- monoclinic Nb₃O₁₀Sb (space group Cm): GGA-PBEsol volumetric mass density 4.715 g/cm^3, mean distance to the closest neighbouring atom 1.905 Å, unit-cell parameter a 10.15 Å, b 3.819 Å, unit-cell parameter c 10.19 Å, angle β between the conventional lattice vectors a and c 91.14 °
- hexagonal AlN₂ScZr₄ (space group P-6m2): GGA-PBEsol volumetric mass density 5.698 g/cm^3, mean distance to the closest neighbouring atom 2.462 Å, unit-cell parameter a 3.236 Å, unit-cell parameter c 14.94 Å, Zr–neighbour distance averaged over the 3 closest atoms 2.251 Å
- monoclinic HfSe₄Te₂TiZr (space group Cm): r2SCAN+D3(BJ) volumetric mass density 6.251 g/cm^3, mean distance to the closest neighbouring atom 2.652 Å, unit-cell parameter a 14.40 Å, b 3.766 Å, unit-cell parameter c 9.094 Å, angle β between the conventional lattice vectors a and c 106.8 °
- HfZrGe2O8 (space group I-4): GGA-PBEsol (remark: doubtful: the pseudopotential, basis or grid may have caused an error) volumetric mass density 7.293 g/cm^3, unit-cell parameter a 4.855 Å, unit-cell parameter c 10.49 Å, Hf–neighbour distance averaged over the 8 closest atoms 2.179 Å
- rhombohedral C₅Ge₃PbSi (space group R3m): GGA-PBEsol volumetric mass density 6.703 g/cm^3, mean distance to the closest neighbouring atom 1.968 Å, unit-cell parameter a 3.290 Å, unit-cell parameter c 40.69 Å, Si–neighbour distance averaged over the 4 closest atoms 1.959 Å, Ge–neighbour distance averaged over the 4 closest atoms 1.996 Å
- In4Al3GaP6As2 (space group Pm): GGA-PBE volumetric mass density 4.048 g/cm^3, mean distance to the closest neighbouring atom 2.461 Å, unit-cell parameter a 7.075 Å, b 4.087 Å, unit-cell parameter c 13.62 Å, angle β between the conventional lattice vectors a and c 100.0 °
- orthorhombic Ag₄Cu₂GaSn (space group Amm2): r²SCAN volumetric mass density 9.470 g/cm^3, mean distance to the closest neighbouring atom 2.764 Å, unit-cell parameter a 4.529 Å, b 5.693 Å, unit-cell parameter c 10.16 Å, Cu–neighbour distance averaged over the 12 closest atoms 2.840 Å
- cubic Mg₃O₄Zn (space group Pm-3m): GGA-PBE volumetric mass density 4.307 g/cm^3, mean distance to the closest neighbouring atom 2.136 Å, unit-cell parameter a 4.273 Å, Zn–neighbour distance averaged over the 6 closest atoms 2.136 Å, Mg–neighbour distance averaged over the 6 closest atoms 2.136 Å
- TaNb2WO8 (space group P-1): r²SCAN volumetric mass density 8.116 g/cm^3, mean distance to the closest neighbouring atom 1.994 Å, unit-cell parameter a 4.952 Å, b 5.655 Å, unit-cell parameter c 5.703 Å, Nb–neighbour distance averaged over the 6 closest atoms 2.061 Å
- cubic PbS₄Sn₃ (space group Pm-3m): GGA-PBEsol volumetric mass density 5.939 g/cm^3, mean distance to the closest neighbouring atom 2.891 Å, unit-cell parameter a 5.783 Å, Pb–neighbour distance averaged over the 6 closest atoms 2.891 Å, Sn–neighbour distance averaged over the 6 closest atoms 2.891 Å
- tetragonal Ag₂CuSe₄Ta (space group P-42m): GGA-PBEsol volumetric mass density 6.204 g/cm^3, mean distance to the closest neighbouring atom 2.456 Å, unit-cell parameter a 6.046 Å, unit-cell parameter c 5.683 Å, Cu–neighbour distance averaged over the 4 closest atoms 2.395 Å, Ag–neighbour distance averaged over the 4 closest atoms 2.605 Å
- cubic C₄Nb₃W (space group Pm-3m): GGA-PBEsol volumetric mass density 9.822 g/cm^3, mean distance to the closest neighbouring atom 2.210 Å, unit-cell parameter a 4.420 Å, Nb–neighbour distance averaged over the 6 closest atoms 2.210 Å, W–neighbour distance averaged over the 6 closest atoms 2.210 Å
- orthorhombic MoSi₈TiV₂ (space group Pmm2): GGA-PBE volumetric mass density 4.732 g/cm^3, mean distance to the closest neighbouring atom 2.479 Å, unit-cell parameter a 3.451 Å, b 3.548 Å, unit-cell parameter c 13.48 Å, V–neighbour distance averaged over the 8 closest atoms 2.550 Å
- Cs2GaBSe6 (space group P21): GGA-PBE volumetric mass density 4.091 g/cm^3, mean distance to the closest neighbouring atom 2.511 Å, unit-cell parameter a 6.694 Å, b 13.21 Å, unit-cell parameter c 7.866 Å, angle β between the conventional lattice vectors a and c 106.9 °
- orthorhombic BaNbO₆SrTi (space group Pmmm): GGA-PBE volumetric mass density 5.803 g/cm^3, mean distance to the closest neighbouring atom 2.185 Å, unit-cell parameter a 4.049 Å, b 5.705 Å, unit-cell parameter c 5.719 Å, Sr–neighbour distance averaged over the 12 closest atoms 2.844 Å
- monoclinic Al₃GaInSb₅ (space group Cm): r²SCAN volumetric mass density 4.768 g/cm^3, mean distance to the closest neighbouring atom 2.683 Å, unit-cell parameter a 22.94 Å, b 4.417 Å, unit-cell parameter c 6.246 Å, angle β between the conventional lattice vectors a and c 105.8 °
- TaNbW2S7O (space group Cm): r²SCAN volumetric mass density 6.609 g/cm^3, mean distance to the closest neighbouring atom 2.266 Å, unit-cell parameter a 7.981 Å, b 8.379 Å, unit-cell parameter c 6.628 Å, angle β between the conventional lattice vectors a and c 91.03 °
- monoclinic F₄GePb (space group P2₁): rVV10 volumetric mass density 6.283 g/cm^3, mean distance to the closest neighbouring atom 2.113 Å, unit-cell parameter a 5.906 Å, b 4.096 Å, unit-cell parameter c 7.776 Å, angle β between the conventional lattice vectors a and c 91.05 °
- tetragonal H₄LiNaPt (space group I-4m2): GGA-PBE volumetric mass density 4.681 g/cm^3, mean distance to the closest neighbouring atom 1.866 Å, unit-cell parameter a 5.064 Å, unit-cell parameter c 6.337 Å, Na–neighbour distance averaged over the 8 closest atoms 2.394 Å, Li–neighbour distance averaged over the 8 closest atoms 2.394 Å
- monoclinic Cd₄Hg₃Te₈Zn (space group C2): GGA-PBEsol volumetric mass density 6.623 g/cm^3, mean distance to the closest neighbouring atom 2.756 Å, unit-cell parameter a 9.124 Å, b 12.88 Å, unit-cell parameter c 9.122 Å, angle β between the conventional lattice vectors a and c 90.00 °
- trigonal CdS₆Zn₅ (space group P3m1): DFT-LDA volumetric mass density 4.508 g/cm^3, mean distance to the closest neighbouring atom 2.307 Å, unit-cell parameter a 3.782 Å, unit-cell parameter c 18.79 Å, S–neighbour distance averaged over the 4 closest atoms 2.329 Å
- tetragonal HfNb₂O₈Zr (space group I-42m): GGA-PBEsol volumetric mass density 7.601 g/cm^3, mean distance to the closest neighbouring atom 2.051 Å, unit-cell parameter a 5.023 Å, unit-cell parameter c 10.10 Å, Zr–neighbour distance averaged over the 4 closest atoms 2.075 Å, Hf–neighbour distance averaged over the 4 closest atoms 2.058 Å
- monoclinic Cd₂HgS₄SeZn₂ (space group Cm): GGA-PBE volumetric mass density 5.189 g/cm^3, mean distance to the closest neighbouring atom 2.458 Å, unit-cell parameter a 13.59 Å, b 4.089 Å, unit-cell parameter c 10.05 Å, angle β between the conventional lattice vectors a and c 118.9 °
- CuAu-ordered AlGaN₂: GGA-PBE volumetric mass density 4.616 g/cm^3, mean distance to the closest neighbouring atom 1.924 Å, Al–neighbour distance averaged over the 4 closest atoms 1.909 Å, Ga–neighbour distance averaged over the 4 closest atoms 1.969 Å